Simulation summary

Formula & Space group & Case & Method & Remark & Result & measured \\
\hline
Ca$_{4}$Si$_{2}$Se$_{7}$S & Pm & - & r2SCAN+D4 & - & mean clamped-ion dielectric constant 5.364; long-wavelength index of refraction (isotropic average) 2.316 & - \\
CsVOBrCl$_{3}$ & P1 & (100) plane strained biaxially by +2% & GGA-PBEsol & doubtful & mean clamped-ion dielectric constant 3.602; long-wavelength index of refraction (isotropic average) 1.898 & - \\
Ta2O5 & Cmmm & - & LDA & - & mean clamped-ion dielectric constant 5.550; long-wavelength index of refraction (isotropic average) 2.356 & Ta2O5 (phase not stated): electronic permittivity 4.84 (refractive index squared), refractive index 2.27 (at 488 nm) \\
In$_{3}$YSb$_{2}$Se$_{6}$ & Cm & - & GGA-PBEsol & doubtful & mean clamped-ion dielectric constant 20.19; long-wavelength index of refraction (isotropic average) 4.493 & - \\
SrCO$_{3}$ & R3m & - & LDA & - & mean clamped-ion dielectric constant 2.898; long-wavelength index of refraction (isotropic average) 1.702; refractive index difference n$_{e}$ − n$_{o}$ -0.207 & SrCO3 (aragonite type, Pnma): refractive index 1.62 (average over the principal directions); SrCO3 (strontianite, Pnma): size of the birefringence 0.148 (at 589 nm) \\
Ba$_{2}$Cu$_{2}$O$_{3}$ & C2/m & - & r2SCAN+D4 & - & mean clamped-ion dielectric constant 4.210; long-wavelength index of refraction (isotropic average) 2.052 & - \\
In$_{4}$BiSb$_{3}$S$_{12}$ & Pm & - & GGA-PBEsol & - & mean clamped-ion dielectric constant 10.40; long-wavelength index of refraction (isotropic average) 3.226 & - \\
Na$_{2}$Al$_{2}$Se$_{3}$S & P1 & - & GGA-PBEsol & - & mean clamped-ion dielectric constant 4.939; long-wavelength index of refraction (isotropic average) 2.222 & - \\
CdZn3SeTeS2 & Pmm2, No. 25 & - & r²SCAN & doubtful & mean clamped-ion dielectric constant 6.357; long-wavelength index of refraction (isotropic average) 2.521 & - \\
SrBi$_{2}$O$_{6}$ & P-31m & pressure: 12 GPa & PBEsol+D3(BJ) & - & mean clamped-ion dielectric constant 4.407; long-wavelength index of refraction (isotropic average) 2.099; refractive index difference n$_{e}$ − n$_{o}$ -0.241 & - \\
Ba$_{2}$PtH$_{4}$ & I4/mmm & in the Sr$_{2}$PtH$_{4}$ lattice & r²SCAN & doubtful: two programs disagree under PBEsol & mean clamped-ion dielectric constant 7.058; long-wavelength index of refraction (isotropic average) 2.657; refractive index difference n$_{e}$ − n$_{o}$ -0.209 & - \\
CsIrSe2 & P63/mmc & - & SOGGA11 & doubtful & mean clamped-ion dielectric constant 10.36; long-wavelength index of refraction (isotropic average) 3.219 & - \\